Simulation summary

When AlB<sub>7</sub>N<sub>8</sub> [Imm2] is calculated with PBE+D3(BJ), the volume per atom is 9.5 Å^3/atom.
We ran DFT-PBE on BaAu<sub>2</sub>O<sub>4</sub> [I4<sub>1</sub>/a] (remark: doubtful: it includes the strain energy of another functional's geometry) and found that its formation energy is -1.11 eV atom⁻¹.